DFT results

HfC (Fm-3m), Rh on C's site, rich limits set by the pure elements or spontaneous vacancies, ignoring other compounds by r²SCAN (remark: not checked against measurements) -> Rh impurity formation energy in the Hf-rich limit, referenced to bulk Rh 3.47 eV, Rh impurity formation energy in the C-rich limit, referenced to bulk Rh 4.91 eV
the transition state for diffusion of H into the Al-terminated NiAl(100) surface, 1.5 H atoms/nm², between its most stable site on the surface and that up to 2.15 Å deep by rev-vdW-DF2 -> height of the hydrogen atom over the uppermost atoms of the pristine surface -0.79 angstrom, distance between H and the closest Ni atom 1.61 angstrom, distance between H and the closest Al atom 1.87 angstrom, Bader charge on H -0.69 e
monoclinic WO3 (P21/c), Sr substituting for W (Sr(W)) by HSE06 -> shortest Sr–O separation, defect charge -2 2.28 angstrom, Sr dopant offset from the lattice site at q = -2 0.36 angstrom, shortest Sr–O separation, defect charge -4 2.26 angstrom, Sr dopant offset from the lattice site at q = -4 0.16 angstrom
β-Ga2O3, Zn substituting for Ga complexed with Mg substituting for Ga (Zn(Ga)–Mg(Ga)), charge 0, spin 1, on the Ga site with 4 O at a mean 1.84 Å and the Ga site with 6 O at a mean 2.00 Å, about C1 symmetry, nucleus: Ga with 4 O at 1.81 to 1.90 Å, 4.81 Å from the atom with the most spin by HSE06 (remark: the ground state is unsure; the isotropic part lacks core polarization) -> isotropic hf interaction constant a of ⁶⁹Ga -33.7 MHz, ⁶⁹Ga anisotropic hyperfine parameter b (A∥ = a + 2b) -0.47 MHz
clean Nb(110) single-crystal surface, ordered monolayer of the thiol C18H38S (R-SH → RS* + ½ H2, R = octadecyl), Γ = 3.72 molecules nm⁻², 2/cell by optB88-vdW on rev-vdW-DF2 geometries (remark: this kind of calculation missed its lab check; such changes were mostly too negative; noisy by about 0.05 eV) -> coating-induced work function change -1.87 eV
reaction chd* → cyclo[CH2CHCHCHCHCH]* + H* on Mo(110) precovered with 10.7 CO per nm², 1.12 nm² cell, chd: 1,3-cyclohexadiene by harmonic transition-state theory on RPBE//rev-vdW-DF2 (remark: any barrier to entering the layer is left out; may be too fast, as any rise to the separated fragments isn't counted) -> log10 of the reactive sticking probability at 300 °C, assuming no blocking by the layer -36.6
clean 4H-SiC (11-20), surface C atom (bonded to 3 Si, and to Si of the adsorbate; level with the adsorbate-free surface's top heavy atom) beside reacted SiH4 (split into SiH3 (on C) and H (on Si)), at a coverage of 0.93/nm² by r2SCAN+rVV10 (remark: other products may be lower) -> d_min(C–Si) 1.84 angstrom, largest bonded C–Si distance 1.93 angstrom, C(surface)-Si(adsorbate) bond distance 1.84 angstrom
dissociation of adsorbed HCl into adsorbed Cl and H on the Al-terminated (110) surface of D0₂₃-type ZrAl3 by optB88-vdW//rev-vdW-DF2 (remark: not checked against measurements) -> reaction energy at infinite separation of the adsorbed species -1.88 eV
gas-phase silylation reaction Co(CH2CHCH2)(CO)3 + SiH2Cl2 → Co(SiHCl2)(CO)3 + CH3CHCH2 by ωB97X-D3(BJ) (remark: an atom bridges the metal and another atom in the product) -> r_Co–Si (new bond in product 1) 2.16 angstrom, Mayer bond index for the Co-Si bond formed in the first product 0.91, net atomic charge of Co in the first product by Hirshfeld partitioning -0.11 e
cubic ordered In0.75Al0.25As (P-43m), Be substituting for Al (Be(Al)), ordered alloy, elemental reference states for all atomic chemical potentials by rev-vdW-DF2 with HSE06 band edges (remark: not checked against measurements) -> formation energy (EF = Eg/2) 0.90 eV, most stable charge state with the Fermi level at midgap -1 e
InGaZnO4 (amorphous, low density, 5.53 g/cm³), H atom (neighbours Ga at 1.66 Å (which has 3 O), In at 2.17 Å (3 O), In at 2.34 Å (5 O); nearest O at 2.54 and 2.73 Å) at an O vacancy holding one H (charge 0; as H on metal; the missing O was bonded to 2 In, 1 Ga and 1 Zn; nearest metals Ga at 1.8 Å, In at 2.0 Å, In at 2.5 Å, Zn at 2.6 Å and In at 3.2 Å) by LAK on r2SCAN geometries (remark: a learned potential made the glass; this form is never the stable one in HSE06) -> Ns↑ − Ns↓ in the atom's PAW sphere 0.023 electrons
N vacancy near the pseudomorphic Al0.5Ga0.5N/GaN(0001) interface, interface 2: N-polar GaN(000-1) against Al0.5Ga0.5N, site 3.6 Å into GaN with 4 Ga neighbours by HSE06 (remark: one site in one model) -> net spin moment, q = -1 0.00 Bohr magnetons, minimum gallium–gallium separation across the vacancy in the -1 charge state 2.66 angstrom
amorphous In-Ga-Zn-O (In:Ga:Zn = 1:4:1), O atom (neighbours Ga at 1.86 Å (which has 4 O), Ga at 1.86 Å (4 O), Ga at 2.08 Å (5 O), Zn at 2.38 Å (4 O); 3.11 Å from the defect) at an O vacancy holding one H (charge -1; as H on metal; the missing O was bonded to 1 In, 1 Ga and 1 Zn; nearest metals Zn at 2.2 Å, Ga at 2.2 Å, In at 2.5 Å, Ga at 2.8 Å and Zn at 3.1 Å) by r²SCAN (remark: not checked against measurements; a learned potential made the glass; it may ionize in a larger cell; metals trap two of the electrons, and in HSE06 such forms are almost never as stable as charge +1; without the cell's charged background, about 0.2 eV higher per unit of positive charge; with the core hole its sign may differ) -> initial-state O 1s core-level binding energy shift relative to the O average in the defect-free film 0.48 eV, initial-state O 1s core-level binding energy shift relative to the same atom in the defect-free structure 0.41 eV
polar orthorhombic (Pca21) ZrO2 with La on 6.25% of the cation sites and Nb on 6.25% of the cation sites, clamped to the polar phase's (001) plane at -2% biaxial strain, in its own lowest orientation, one quasi-random Zr28La2Nb2O64 cell by r²SCAN (remark: not checked against measurements) -> relative energy (polar Pca2_1 film = 0) -19.5 meV per formula unit
O2 adsorbed on α-quartz SiO2(0001) with 9.7 F per nm², coverage 0.70 per nm², intact by r2SCAN+rVV10 -> q_ads (Bader, net) 0.00 e, adsorption-induced vacuum level shift -0.03 eV, absolute Hirshfeld spin moment of the adsorbate 1.99 Bohr magnetons
reconstructed hydroxylated tetragonal SrTiO3(001) with SrO termination, μ2-OH bridging two Sr plus lattice OH, after substitution of 5.0 OH/nm² by Cl, 1.21 nm² surface cell by RPBE//r2SCAN+rVV10 (remark: a rebuilt layer, which a real surface needn't reach) -> vacuum level shift relative to the unmodified surface, referenced to the electrostatic potential deep in the slab 1.70 eV
Si0.5Ge0.5(100)-(2×1), with one Cl on each dimer atom, surface Ge atom (bonded to Cl, Si and Ge, and to C of the adsorbate; 2.0 Å below the adsorbate-free surface's top heavy atom) beside reacted C2H4 (inserted into a surface Ge-Si bond), coverage 0.82 per nm² by PBEsol ΔSCF on r2SCAN+rVV10 geometries (remark: one random arrangement of the alloy; a 3p hole stands in for the 3d one; other products may be lower) -> Ge 3d5/2 BE (vs. E_vac of the adsorbate-free surface, one-point calibration to experiment) 35.53 eV, Ge 3d5/2 relative binding energy (substrate line set to zero) 0.57 eV
an O vacancy near the interface of amorphous La2O3 on amorphous HfO2, 5.4 Å into the amorphous HfO2 from interface 1, at a site bonded to 3 Hf by TASK (remark: one site in one model; the glass itself may hold the carrier; the same calculation in HSE06 missed its lab check) -> Fermi level above the amorphous La2O3 VBM at which charge states 0 and -2 have equal formation energy 3.88 eV
hexagonal BN (P63/mmc), (10-10) surface, layered hexagonal structure, 17.3 Å slab, cut between atomic planes 1.44 Å apart, with B and N outermost on both sides, reconstructed in a cell of 2.50 × 13.05 Å, for the N atom 0.12 Å below the outermost atom by r2SCAN+rVV10 (remark: the clean faces are a reconstruction, which may need heat to form; may depend on the slab's thickness; the slab may have begun to change phase, so it may depend on the thickness) -> net Bader charge -2.26 e, minimum N-B distance 1.453 angstrom
Ag-doped polar orthorhombic HfO2 (Pca2₁) with Ag on 6.25% of cation sites and charge-compensating vacancies on 4.69% of O sites, zero pressure, one Hf30Ag2O61 SQS by LDA (remark: not checked against measurements) -> theoretical VBM–CBM gap (counting any defect levels) 2.32 eV
amorphous Al2O3 surface with 7.2 OH groups per nm², band of the O-H stretch of OH bonded to two Al (the lower in wavenumber of 2 such; one mode per cell), cell area 1.1 nm² by PBEsol (remark: one small patch, and a learned potential made the glass) -> d_avg of the bonds involved in the stretching mode 0.980 angstrom
In vacancy close to the interface between Al2O3 and the In-terminated InP(001) surface, interface 1, upper (001) surface of InP, cation-terminated, adjoining Al2O3: site 1.2 Å within InP, bonded to 2 O + 2 P by TASK (remark: one site in one model; the defect moves or rebonds away from this site; includes a wider rearrangement of the stack; not converged with the cell's size; a charge may be bound only by the small cell; the same calculation in HSE06 missed its lab check) -> U_eff (q = +2) -0.50 eV, U_eff (q = +1) 1.25 eV
out-diffusion of oxygen at the stepped (211) surface of iridium, 15.1 O/nm² adlayer (11 per cell), initial state: weakest-bound atom at its most stable site up to 2.15 Å deep, final state: at its most stable surface site, others adsorbed throughout by BEEF-vdW + harmonic transition-state theory on rescaled rev-vdW-DF2 geometries and vibrations (remark: not checked against measurements) -> log₁₀ rate constant (s⁻¹) at 200 °C -11.3, log₁₀ rate constant (s⁻¹) at 300 °C -7.0, log₁₀ rate constant (s⁻¹) at 400 °C -4.0
hexagonal GeO2, P substituting for Ge complexed with Al substituting for Ge (P(Ge)–Al(Ge)), charge +1, spin 1/2, about C1 symmetry, nucleus: Ge with 4 O at 1.72 to 1.75 Å, 3.48 Å from the atom with the most spin by HSE06 (remark: HSE06, which gave the structure, may spread the hole too far) -> CQ(⁷³Ge) 11.6 MHz, asymmetry of the EFG tensor 0.83, Voronoi atomic spin population ρ -0.001 electrons, PAW-sphere p spin population of the atom -0.001 electrons